Simulation summary

r2SCAN+rVV10 gives the band of the bend of OH bonded to Si (mixed with the Si-O stretch of OH bonded to Si; motion of the slab's own bonds; one mode per cell) at the reacting site before the step O-H* + RuCp2 → O-Ru(C5H5)* + CpH on Q³ α-cristobalite SiO2(101) surface (4.9 SiOH nm⁻²) (cell area 1.6 nm²) a share of the named motion in the band of 61 %.